First-principles data

asymmetric 48.9° grain boundary (1 -4 0)/(-10 -2 7) (Σ51) in fluorite CoSi2 by r²SCAN → excess volume per area 0.22 Å, shortest Si-Si distance 2.32 Å, shortest Si-Co distance 2.13 Å, shortest Co-Co distance 2.48 Å